Computed values

Task: estimate the r²SCAN with HSE06 band edges result for Ti_Al in Al₂Si₂O₇ [C2/m, monoclinic] (in the growth environment that most promotes this defect) (remark: The perfect crystal gains by a distortion that a defect or a carrier set off in another calculation, so it is probably unstable at 0 K, and these numbers are for the undistorted form; Its formation energy is below zero at every Fermi level, so either the crystal takes up this defect in bulk, or a competing phase that would limit it isn't listed).
Answer: midgap formation energy -0.78 eV